DFT results

| Crystal | System | Functional | Remark | Bond dissociation enthalpy at 298 K [kJ/mol] |
|---|---|---|---|---|
| gas-phase reaction Pd(allyl)(hfac) → Pd(hfac) + allyl | hfac: hexafluoroacetylacetonato | ωB97M(2)//PBE0-D3(BJ) | not checked against measurements | 317.6 |
| gas-phase reaction Nb(NtBu)Br3 → Nb(NtBu)Br2 + Br | - | ωB97M(2)//PBE0-D3(BJ) | not checked against measurements | 384.3 |
| gas-phase reaction GeH2(SMe2) → GeH2 + Me2S | - | ωB97M(2)//PBE0-D3(BJ) | not checked against measurements | 97.8 |
| gas-phase reaction SiF3(OCH2CF3) → SiF3 + OCH2CF3 | - | r2SCAN-D4//PBE0-D3(BJ) | not checked against measurements | 488.9 |